First-principles data

Formula	Case	Functional	EA [eV]	measured
galena (lead(II) sulfide)	(001) slab, film thickness 5.9 Å	GGA-PBE	2.72	PbS (Fm-3m): electron affinity = 4.6 eV (300 K)